Computed values

crystal; space group; theory; remark; density of states within about 0.2 eV of the Fermi energy [states/eV per atom]; near-EF spin polarization [%]
Ba2TiVS6; P-3m1; PBE; doubtful; 0.336; 43.28